First-principles data

formula; space group; functional; result
BaAu2Zn; Pnma; r2SCAN; "bare plasma frequency ω_pl 3.60 eV; r.m.s. Fermi speed 5.25 ×10⁵ m/s; ρ_0λ product 21.7 ×10⁻¹⁶ Ω m²; lowest free-carrier plasma energy 3.11 eV; highest plasma frequency ω_p in any direction 4.41 eV; product of resistivity and electron mean free path along the most favourable axis 14.6 ×10⁻¹⁶ Ω m²"
rhombohedral SnBiCa2O6; R3; r2SCAN; bulk modulus B 133 GPa